First-principles data

Q: What does BEEF-vdW give for the (100) surface of BaPt2Zn2 (I4/mmm) (10.8 Å film)?
A: The work function φ is 3.63 eV.

Q: What does r2SCAN meta-GGA give for a (101̄0) slab of Y₃PtAl₃Si₂ (P6̄2m) (11.8 Å film)?
A: The work function φ is 2.95 eV.

Q: What does r2SCAN+SOC give for a (112̄0) slab of HfIrGe (P6₃mc) (10.6 Å film) (remark: doubtful: the cells may differ in a second way, such as a distortion that only some of them made, so their differences needn't come from the stated change)?
A: The work function φ is 4.39 eV.

Q: What does r2SCAN meta-GGA give for a (001) slab of Mo₂VO₆ (P4₂/mnm) (12.5 Å film) (remark: doubtful: the cell's symmetry or starting geometry may have kept it from a lower structure)?
A: The work function φ is 4.39 eV.

Q: What does DFT-LDA give for a slab model of the (100) surface of HfZrTa₂Si₂ (about 8 Å thick, with Mo for the outermost Ta) (remark: doubtful)?
A: The work function φ is 4.48 eV.

Task: estimate the DFT (PBEsol) result for a (0001) slab of Fe₃Pt (P6₃/mmc) (10.6 Å film).
Answer: work function φ 5.03 eV

Q: What does vdW-DF3-opt1 give for a (110) slab of YScPd₂ (Fm3̄m) (9.5 Å film)?
A: The work function φ is 3.44 eV.

Task: estimate the HISS result for a (100) slab of YbFe₂Ge₂ (I4/mmm) (7.7 Å film) (remark: doubtful).
Answer: work function φ 3.98 eV

Q: What does r2SCAN+SOC give for a (112̄0) slab of Ta₂NbCN₂ (P3m1) (4.4 Å film)?
A: The work function φ is 4.20 eV.

Task: estimate the r2SCAN meta-GGA result for the (10-10) surface of Sr2AsCl (R-3m) (7.7 Å film).
Answer: work function φ 3.10 eV

Q: What does TM give for an isolated sheet of Hf₃ZrTiSe₉Cl (middle pair)?
A: The work function φ is 4.91 eV.

Task: estimate the DFT-LDA result for a (110) slab of Mg₃Sc₄Al (P4/mmm) (7.4 Å film).
Answer: work function φ 3.35 eV

Q: What does DFT (PBEsol) give for a slab model of the (101̄0) surface of MnNi₅ (about 7 Å thick ({11-20} on the underlying hexagonal axes), with Pd for the outermost Ni)?
A: The work function φ is 4.91 eV.

Q: What does r2SCAN meta-GGA give for the (11-20) surface of NiAu2Sb6 (P-31m) (10.2 Å film)?
A: The work function φ is 4.69 eV.

Task: estimate the r2SCAN meta-GGA result for a (100) slab of RhAl₈ (I4/mmm) (4.2 Å film).
Answer: work function φ 4.30 eV

Task: estimate the DFT (PBEsol) result for a (101̄0) slab of Y₃PtAl₃Ge₂ (P6̄2m) (12.0 Å film).
Answer: work function φ 3.06 eV

Q: What does r2SCAN meta-GGA give for a (001) slab of IrRh₈ (I4/mmm) (7.6 Å film)?
A: The work function φ is 5.15 eV.

Task: estimate the DFT (PBEsol) result for a slab model of the (100) surface of Fe₂CoPdNi₂ (about 11 Å thick (on the ordered crystal's own axes), with Mn for the outermost Ni).
Answer: work function φ 4.01 eV

Task: estimate the DFT (PBEsol) result for a (001) film of Au3Ag6In2 (about 10 Å thick (on the ordered crystal's own axes)).
Answer: work function φ 4.38 eV

Task: estimate the r2SCAN meta-GGA result for a (100) slab of D022 WNi₃ (7.1 Å film).
Answer: work function φ 4.98 eV

Task: estimate the HSE06 hybrid DFT result for a slab model of the (110) surface of RhCo (about 9 Å thick ({100} on the underlying cubic axes), with Al for the outermost Co) (remark: doubtful).
Answer: work function φ 5.00 eV

Task: estimate the HISS result for a (101) slab of Pt₅PdCu₄ (P4/mmm) (10.8 Å film).
Answer: work function φ 4.96 eV

Q: What does DFT-LDA give for a (112̄0) slab of Mo₄GaGeC₂ (P6̄m2) (6.2 Å film)?
A: The work function φ is 4.46 eV.

Q: What does EV93 give for a (001) slab of BaCuGa₂ (Cmcm) (14.2 Å film)?
A: The work function φ is 2.62 eV.